(001)-oriented Ni2SeTe2 surface (P-1), film thickness 14.9 Å / GGA-PBEsol / calculated E_gap 0.00 eV
Co7P4 (P-6m2), neutral Co vacancy (12-fold site), 33-atom cell, Co-rich / r²SCAN (remark: doubtful: it includes the strain energy of another functional's geometry) / formation enthalpy -1.22 eV